Calculations on O vacancy in BaLu2O4 (space group Pnma) (site 4c at 0.07 0.25 0.57) with r2SCAN with HSE06 band edges (remark: further charges may be stable) yield a trap level Et − Ev (+1/+2) of 2.95 eV, a trap depth Ec − Et (+1/+2) of 1.74 eV, a trap level Et − Ev (0/+1) of 4.05 eV and a trap depth Ec − Et (0/+1) of 0.64 eV. With r2SCAN, we obtain for phosphorus dissolved at low concentration in Sc₅Si₃ (space group P6₃/mcm, #193) (remark: it replaces Si) a dissolution energy at saturation of 0.02 eV and a change in volume on solute incorporation of -4.5 Å³ per solute atom. Calculations on a statistically disordered mixed crystal of CoAl₀.₇₃₃Zr₀.₂₆₇ (space group Pm-3m, #221) with r2SCAN yield an average Co–Al bond length of 2.53 Å and an average Co–Zr bond length of 2.60 Å. Calculations on O vacancy in YMo2SbO9 (space group C2/c) (site 8f at 0.08 0.01 0.9) with r2SCAN with HSE06 band edges yield an unpaired electron count at charge +2 of 0.00, an unpaired electron count at charge +1 of 1, an unpaired electron count at charge 0 of 0.00 and an unpaired electron count at charge -1 of 1. Calculations on the NaAu(CN₃S₂)₂·3H₂O(010) surface (space group P-1, #2) (top layer N, then N and NH) with r2SCAN+rVV10 yield an isotropic surface stress f (tensile positive) of 0.0 N/m. Calculations on the Ba₂GdCl₇(010) surface (space group P2₁/c, #14) (top layer Cl, then Ba) with r2SCAN+rVV10 yield a calculated electronic band gap of the surface of 3.51 eV. Calculations on the Ta₂Pt₃S₈(010) surface (space group Pbam, #55) (top layer S, then Pt and S) with r2SCAN yield a surface relaxation Δz of the outer S atoms (relative to the slab center, outward positive) of 0.03 Å. With r2SCAN+rVV10 with HSE06 band edges, we obtain for an oxygen vacancy defect in SnO (space group Pmn2₁, #31) (in the growth limit that most favours this defect) (remark: further charges may be stable) a defect formation energy with EF halfway between the VBM and CBM of 1.17 eV. With r2SCAN+U, we obtain for the MnHfO₃(10-17) surface (space group R-3, #148) (top layer O, then Mn, O and HfO) a specific surface energy of 0.94 J m-2. Calculations on interstitial Ga in chalcopyrite AgGaSe2 (space group I-42d) (in the growth that favours it most) with r2SCAN with HSE06 band edges (remark: further charges may be stable) yield a defect formation energy with EF halfway between the VBM and CBM of 2.22 eV. Calculations on a neutral gallium vacancy defect in ZnGa₂O₄ (space group Imma, #74) (4a site (0, 0, 0), Ga-rich conditions) with r2SCAN yield a formation energy E_f of 8.37 eV. Calculations on the (001) surface of Rb4P21I (space group Cmcm) (ending in half a plane of Rb over 2 P, from the bulk band edges) with HSE06 yield an E_vac − E_VBM of 4.73 eV. Calculations on the (101) surface of BaMgBiF (space group P4/nmm) (ending in Ba over MgF, from the bulk band edges) with HSE06 yield an E_vac − E_VBM of 2.96 eV. Calculations on magnesium at the lithium position in Li₃AlN₂ (space group Ia-3, #206) (in the growth limit that most favours this defect) with r2SCAN with HSE06 band edges (remark: further charges may be stable) yield an E_form at the VBM (q = +1) of -1.87 eV and an E_form at the VBM (q = 0) of 2.21 eV. With HSE06, we obtain for P on Si's site in CaSiN2 (space group Pbca) (site 8c at 0.23 0.52 0.81) a trap level Et − Ev (-1/+1) of 4.07 eV and a trap depth Ec − Et (-1/+1) of 0.67 eV. Calculations on a hydrogen interstitial in cubic BaZrO₃ (space group Pm-3m, #221) (in the growth limit that most favours this defect) with r2SCAN with HSE06 band edges yield an E_form at the VBM (q = +1) of -1.43 eV and an E_form at the VBM (q = -1) of 6.37 eV.